First-principles data

junction between In₀.₀₆₂₅Al₀.₀₆₂₅Ga₀.₈₇₅As₀.₆₂₅P₀.₃₁₂₅Sb₀.₀₆₂₅ and GeSn (Sn content 6.25%) grown on Ge(110) by HSE06 + spin-orbit coupling (remark: this method failed a lab check: barrier for electrons) → electron barrier from In₀.₀₆₂₅Al₀.₀₆₂₅Ga₀.₈₇₅As₀.₆₂₅P₀.₃₁₂₅Sb₀.₀₆₂₅ into Ge₀.₉₃₇₅Sn₀.₀₆₂₅ -0.201 eV
junction between SiSn (Sn content 6.25%) and SiGe (Ge content 90.625%) grown on Si(001) by HSE06 + spin-orbit coupling → electron barrier from Si₀.₉₃₇₅Sn₀.₀₆₂₅ into Si₀.₀₉₃₇₅Ge₀.₉₀₆₂₅ 0.368 eV, hole barrier from Si₀.₉₃₇₅Sn₀.₀₆₂₅ into Si₀.₀₉₃₇₅Ge₀.₉₀₆₂₅ -0.701 eV, calculated energy gap of Si₀.₉₃₇₅Sn₀.₀₆₂₅ 0.846 eV, calculated energy gap of Si₀.₀₉₃₇₅Ge₀.₉₀₆₂₅ 0.513 eV
Au(001)/Mo₂C(110) by r2SCAN+rVV10 → work of separation W_sep 3.29 J m⁻², W_adh (upper limit 2 × metal surface energy) 2.79 J m⁻², Young contact angle θY 0 deg, separation between the metal and substrate slabs 1.77 Å
Pb(111)/Ta₂B(101) by r2SCAN+rVV10 → work of separation W_sep 2.40 J m⁻², W_adh (upper limit 2 × metal surface energy) 0.93 J m⁻², Young contact angle θY 0 deg, separation between the metal and substrate slabs 2.00 Å
cubic BaF₂(111) on cubic TiC(100) by r2SCAN+rVV10 (remark: this method missed its lab check) → film's out-of-plane static permittivity 7.44
Zr in place of Ti at the interface of TiSi(101) on Si(001), 1.69×10¹⁴ per cm² by DFT-r2SCAN (remark: an idealized interface; this method failed its lab check) → bulk-to-interface segregation energy ΔE_seg (TiSi bulk reference) -0.04 eV, electron Schottky barrier height shift, doped minus undoped -0.01 eV
P21/c Ba2TiO4(001) on P-3m1 SnS2(0001) by r2SCAN+rVV10 → work of separation W_sep 0.28 J m⁻², shortest interfacial contact distance 3.29 Å, interfacial dipole -0.72 eV
crystalline Ta3NbN4 on amorphous HfO2 by DFT-r2SCAN (remark: a learned potential made the glass) → Φm,vac (separated metal slab) 5.065 eV, work per unit area to separate the interface without relaxation 1.042 J m⁻²
Cu(001) on Nb2O5(100) (B-type pentoxide structure) by r2SCAN+rVV10 with HSE06 band edges → n-type Schottky barrier height 0.37 eV
hexagonal CdSe(101̄0)/cubic LaP(100) by r2SCAN+rVV10 with HSE06 band edges → hole barrier from CdSe into LaP -0.97 eV, electron barrier from LaP into CdSe 0.41 eV
bismuth impurity replacing silicon at the interface between β-phase Si₃N₄ and Si(111), sheet concentration of 1.95×10¹⁴ atoms/cm² by DFT-HSE06 (remark: a nearly equal site gives another shift; an idealized interface; this method failed its lab check) → ΔE vs. main interface site (Si site, Si interior) 0.60 eV, dopant energy on the Si lattice site in the third Si atomic layer from the interface, relative to the primary interface site -0.02 eV, energy of the substitutional solute in the first atomic layer on the Si side, relative to the primary interface site 0.00 eV, E_bulk − E_interface for a substitutional dopant on the Si site of β-Si₃N₄, with E_interface taken at the main interface site 6.75 eV
cubic BaNbO₃(100)/orthorhombic PbZrO₃(001) Schottky contact by r2SCAN+rVV10 with HSE06 band edges (remark: this method failed a lab check: a barrier's change between two metals on one substrate) → n-type Schottky barrier height 0.02 eV, p-type Schottky barrier height 3.51 eV